Calculations on the (211) surface of Fe3Ge [Pm-3m] with DFT (r2SCAN) yield a work function of 4.46 eV. Calculations on the (211) D03 Fe₃Co surface with DFT (r2SCAN) yield a work function of 4.21 eV.